Compound & Symmetry & Functional & Absorption cross section per unit volume of a small sphere in water from 400 to 700 nm [μm²/μm³] & Absorption cross section per unit volume of a small sphere in water from 700 to 1350 nm [μm²/μm³] \\
\hline
AgPdTe$_4$ & #10 & r2SCAN+rVV10 & 14 & 3.0 \\
ScTa$_5$C$_5$ & #12 & DFT (r2SCAN) & 13 & 5.9 \\
HfPdPtAu & #119 & DFT (r2SCAN) & 9.7 & 4.3 \\
Cu4Zn4Al & I4/mmm & DFT (r2SCAN) & 14 & 3.5 \\
Ca$_4$MgRh & #15 & DFT (r2SCAN) & 42 & 6.0 \\
Fe$_9$Co$_7$ & #221 & DFT (r2SCAN) & 13 & 5.9 \\
Mg$_3$Ir$_4$Al$_7$ & #12 & DFT (r2SCAN) & 20 & 7.2 \\
NiCu$_3$ & #139 & DFT (r2SCAN) & 18 & 4.6 \\
Rh$_2$Se & #63 & r2SCAN+rVV10 & 9.8 & 3.0 \\
Nb$_2$MoIn & #123 & DFT (r2SCAN) & 8.8 & 3.7 \\
Sr$_3$Cu$_2$Al$_9$ & #71 & DFT (r2SCAN) & 14 & 5.0 \\
Y$_2$Ni$_3$Si$_2$ & #12 & DFT (r2SCAN) & 19 & 6.3 \\
BaCa$_4$Zn & #123 & DFT (r2SCAN) & 52 & 6.6 \\
Rb3Mn4F12 & Im-3m & r2SCAN+U & 0.37 & 6.3 \\
Mg$_4$RhPd & #123 & DFT (r2SCAN) & 25 & 4.8 \\
Sc$_3$ZrAl$_8$ & #160 & DFT (r2SCAN) & 13 & 3.4 \\
Sc$_3$GaN & #221 & DFT (r2SCAN) & 13 & 1.9 \\
Sc$_4$Ru$_2$RhSn & #166 & DFT (r2SCAN) & 16 & 5.9 \\
CaLa3Ru & Pm-3m & DFT (r2SCAN) & 20 & 6.5 \\
Nb$_4$PtC$_2$ & #63 & DFT (r2SCAN) & 14 & 3.9 \\
Sr$_2$Pt$_4$AlSi$_3$ & #115 & DFT (r2SCAN) & 28 & 5.5 \\
Hf$_4$Ga$_2$CN & #164 & DFT (r2SCAN) & 14 & 5.4 \\
ordered Sr$_{0.5}$Ca$_{0.5}$Sn$_3$ & #123 & DFT (r2SCAN) & 8.9 & 1.8 \\
NdCuGe$_2$ & #63 & DFT (r2SCAN) & 15 & 4.2 \\
Pd$_5$Se & #65 & DFT (r2SCAN) & 18 & 3.7 \\
NaSbPo$_2$ & #15 & r2SCAN+rVV10 & 14 & 2.6 \\
ZrNiBC & #129 & DFT (r2SCAN) & 17 & 6.3 \\
Sc$_2$AgS & #63 & DFT (r2SCAN) & 29 & 6.9 \\
Sr$_2$Pd$_3$AuBi$_4$ & #115 & r2SCAN+rVV10 & 24 & 6.5 \\
Ti3MoB4 & Pm & DFT (r2SCAN) & 12 & 4.8 \\
Ta$_2$Fe$_3$Ge & #194 & DFT (r2SCAN) & 13 & 4.1 \\
Y$_3$PdGa$_{12}$ & #123 & DFT (r2SCAN) & 10 & 3.2 \\